Simulation summary

crystal, case, functional, theoretical smallest direct gap [eV]
antifluorite K2Te, uniaxial [001] strain of +2%, WC, 2.336